When gas-phase fragmentation of the SiFBrI⁻ anion to SiFBr⁻ and atomic iodine is calculated with ωB97M-V//ωB97X-D3(BJ) (remark: not checked against measurements), the dissociation energy D_0 is 3.43 eV.
We ran one-shot HSE06 on r2SCAN+rVV10 orbitals and geometries on a Pca2_1 HfO₂ (011) slab in vacuum (8 cation layers) (c is the polar axis, O adatoms bound as peroxide, 1 per 37 Å² on each surface) (remark: not checked against measurements; includes the effect of the field from its faces' net charge; it may have no barrier to the lower form; rough, as the bare film leaves this phase; only metastable) and found that its energy to add oxygen from O₂ to the adsorbate-free film as peroxide, per added atom (negative if downhill) is 1.201 eV.
When the gas-phase dissociative electron attachment e⁻ + SiMe2Cl → SiMe2 + Cl⁻ is calculated with B2GP-PLYP-D3(BJ)//ωB97X-D3(BJ) (remark: not checked against measurements), the reaction threshold energy from thermochemistry at 0 K is 0.31 eV.
We ran B2GP-PLYP-D3(BJ)//ωB97X-D3(BJ) on the gas-phase dissociative electron attachment e⁻ + ZnEt(CF3) → ZnEt + CF3⁻ (remark: not checked against measurements) and found that its reaction threshold energy from thermochemistry at 0 K is 1.43 eV.
When subsurface interstitial H under the Al-terminated γ-TiAl(110) surface (indices of the four-atom cell, 1.5 H atoms/nm², most stable site up to 2.15 Å deep) is calculated with r2SCAN+rVV10 on rescaled rev-vdW-DF2 geometries (remark: the same calculation in rev-vdW-DF2 missed its lab check on pure metals; the slab may have a lower magnetic state), the energy change per hydrogen atom absorbed from H₂ gas (negative if energy is released) is -0.09 eV and the E_rel with respect to H_ads is 0.50 eV.
We ran rev-vdW-DF2 on SiBr₂N(CH₃)₂/ScSi(010) (Sc/Si-terminated, axis convention c < a < b) (remark: some starts fell apart, so it may be short-lived) and found that its net QTAIM charge on the adsorbate is -0.89 e, its adsorption-induced work function change at a coverage of one adsorbate per 1.16 nm² is 0.33 eV and its highest harmonic wavenumber of the adsorbate is 3023 cm-1.
We ran r²SCAN on an In atom (bonded to 6 O; 3.08 Å from the defect) at interstitial H (charge +1; as a hydroxyl; nearest metals Zn at 2.4 Å, In at 2.5 Å, Zn at 2.6 Å, In at 2.7 Å and Ga at 3.0 Å) in amorphous In-Ga-Zn oxide (In:Ga:Zn = 4:2:3) (remark: not checked against measurements; a learned potential made the glass; without the cell's charged background, about 0.2 eV higher per unit of positive charge; with the core hole its sign may differ) and found that its initial-state contribution to the In 1s binding energy shift from the average over In atoms in the defect-free film is -0.32 eV and its In 1s binding energy shift without final-state effects, relative to the same atom in the absence of the defect is 0.19 eV.
We ran ωB97M-V/SMD//B3LYP-D4 with no outer waters and a literature proton hydration energy on the aqueous half-reaction [IrCl6]²⁻ + e⁻ ⇌ [IrCl6]³⁻ (remark: this method missed its lab check; the method's mean absolute error on like measurements is 0.49 V) and found that its standard electrode potential vs SHE is 0.84 V.
When the Ir(Si) defect in silicon (Si) (most stable geometry for each charge state) is calculated with HSE, the Ω_rel for q = +1 with E_F at the valence-band maximum is -2.6 Å3, the trace of the relaxation volume tensor for q = +1, E_F at the CBM is -5.4 Å3, the biaxial strain coefficient of the formation energy ((001) plane, tensile strain positive) in charge state +1, Fermi energy at the valence-band maximum is 20 meV/% and the strain derivative of the defect formation energy under uniaxial tension along [110], charge state +1, Fermi level at the VBM is 9 meV/%.
We ran CCSD(T)//PBE0-D3(BJ) on the gas-phase reaction SiHMe(OEt)2 + H2O → SiHMe(OH)(OEt) + EtOH (remark: not checked against measurements) and found that its reaction enthalpy change, ΔH_rxn (298 K) is 6.6 kJ mol⁻¹.
We ran r²SCAN on C [Fd-3m] (in tension along [211], other stresses relaxed) and found that its small-strain Young's modulus is 1196 GPa.
We ran PBE0-D3(BJ) on the gas-phase reaction ZnMe(OMe) → ZnHMe + HCHO and found that its size of the imaginary frequency along the reaction coordinate at the transition state is 396 cm-1, its breaking C-H bond length in the transition state is 1.739 Å, its breaking Zn-O bond length in the transition state is 2.127 Å and its length of the incipient Zn-H bond at the first-order saddle point is 1.622 Å.
We ran r²SCAN on an excess Ir atom in non-crystalline Ta₅₀Si₂₀N₃₀ (relaxed from the largest voids, site-averaged) (remark: this method missed its lab check; a learned potential made the glass; the glass settled further at some sites; single hops understate the barrier to diffusion) and found that its lowest barrier for a single hop is 1.52 eV and its E_sol at the TS of the minimum-barrier hop (vs. bulk Ir) is 0.88 eV.
We ran HSE06 on r2SCAN geometries on an O atom (bonded to 2 Ga and 1 Zn; 3.84 Å from the defect) at interstitial H (charge +1; as a hydroxyl; nearest metals Zn at 2.4 Å, Ga at 2.5 Å, Ga at 2.6 Å, In at 2.8 Å and In at 3.0 Å) in amorphous InGaZnO₄ with a low mass density of 4.75 g cm⁻³ (remark: such values missed their lab check; a learned potential made the glass; includes a lasting rearrangement of the glass) and found that its ¹⁷O quadrupole coupling constant (C_Q) is 4.82 MHz.
When wurtzite Al₀.₇₅Sc₀.₂₅N with Zn on 8.33% of the cation sites and O on 8.33% of the anion sites (stress-free, Al₃₂Sc₁₂Zn₄N₄₄O₄ SQS supercell, one configuration) is calculated with GGA-PBEsol, the longitudinal wave velocity along the c axis at constant electric displacement is 8.55 km s⁻¹.
We ran r²SCAN on an O atom (bonded to 2 In and 2 Zn; 2.66 Å from the defect) at an O vacancy holding two H (charge +2; as one H on metal and a hydroxyl; the missing O was bonded to 3 In and 1 Zn; nearest metals Zn at 1.9 Å, In at 2.0 Å, In at 2.3 Å, In at 2.9 Å and Zn at 3.7 Å) in amorphous In-Ga-Zn oxide (In:Ga:Zn = 1:1:2) (remark: such values missed their lab check; a learned potential made the glass) and found that its ¹⁷O quadrupole coupling constant (C_Q) is -3.36 MHz and its electric-field-gradient (EFG) asymmetry η is 0.65.
We ran HSE on interstitial oxygen in amorphous indium gallium zinc oxide (In:Ga:Zn = 2:1:2) (site-averaged value) (remark: a learned potential made the glass; not checked against measurements, and a related check on crystals missed) and found that its (2-/0) CTL above the VBM is 1.57 eV.
When an inhibitor layer of (dimethylamino)trimethylsilane (bound by SiMe3(NMe2) → SiC5H14N* + H*) on adsorbate-free (111) surface of CoSi₂ whose outermost trilayer is Si-Co-Si (supercell area of 1.10 nm²) is calculated with rev-vdW-DF2//r2SCAN+rVV10 (remark: r2SCAN+rVV10 missed its lab check on layers' densities and losses), the saturation packing density, limited by available sites or by a loss of over 0.6 eV in energy gain relative to the first molecule is 2.7 molecules per nm².
When rutile TiO₂ ((111) film strained 50% of the way to the lattice of SnO2, space group Cc, the ideal rutile cell's axes a ≤ b, single domain at 0 K and fixed strain) is calculated with DFT-LDA (remark: the same calculation in r2SCAN+rVV10 missed its lab check; the cell is polar, so this may be a frozen ferroelectric's response; undoped rutile TiO2 comes out much too soft), the lowest principal static dielectric constant is 125, the intermediate principal static relative permittivity is 186 and the static relative permittivity ε_r (maximum principal value) is 463.
We ran rev-vdW-DF2 on an ordered monolayer of the thiol C12H26S (R-SH → RS* + ½ H2, R = dodecyl) on unmodified ruthenium (0001) (remark: this kind of calculation missed its lab check) and found that its packing density with the lowest energy per molecule among 3.97, 4.54 and 5.29 is 3.97 molecules/nm².
When gaseous GaHBr2 (name: dibromohydridogallium) is calculated with ωB97M-V without VV10//ωB97X-D3(BJ), the μ is 1.50 D.
When gas-phase ligand exchange between IrF₆ and Al(C₂H₅)₃ to form Ir(C₂H₅)F₅ and Al(C₂H₅)₂F is calculated with ωB97M-V//ωB97X-D3(BJ) (remark: not checked against measurements; strong spin-orbit coupling is left out), the enthalpy change from reactants to products at 298 K is -234.6 kJ mol⁻¹, the reaction Gibbs energy Δ_rG at 100 °C and 1 bar is -249.2 kJ mol⁻¹, the reaction Gibbs energy Δ_rG at 200 °C and 1 bar is -252.9 kJ mol⁻¹, the reaction Gibbs energy Δ_rG at 300 °C and 1 bar is -256.6 kJ mol⁻¹ and the reaction Gibbs energy Δ_rG at 400 °C and 1 bar is -260.3 kJ mol⁻¹.
When an excess Ru atom in non-crystalline TaB₂ (relaxed from the largest voids, site-averaged) is calculated with r²SCAN (remark: a learned potential made the glass), the net atomic charge of Ru at its resting site from Bader analysis is -0.32 e, the QTAIM atomic volume of Ru at the equilibrium position is 13.9 Å3, the magnetic moment of Ru at its equilibrium site is 0.0 μ_B and the nearest-neighbour distance from Ru at its equilibrium position is 2.08 Å.
When an O atom (of a hydroxyl; neighbours In at 2.24 Å (which has 5 O), In at 2.31 Å (6 O), In at 2.44 Å (5 O); H at 0.972 Å; 0.97 Å from the defect) at interstitial H (charge -1; as a hydroxyl; nearest metals In at 2.6 Å, In at 2.7 Å, In at 2.7 Å, In at 3.2 Å and In at 3.2 Å) in In₂O₃ in the amorphous state is calculated with r²SCAN (remark: not checked against measurements; a learned potential made the glass; it may ionize in a larger cell; metals trap two of the electrons, and in HSE06 such forms are almost never as stable as charge +1; includes a lasting rearrangement of the glass; without the cell's charged background, about 0.2 eV higher per unit of positive charge; with the core hole its sign may differ), the initial-state contribution to the O 1s binding energy shift from the average over O atoms in the defect-free film is 0.98 eV and the O 1s binding energy shift without final-state effects, relative to the same atom in the absence of the defect is 1.01 eV.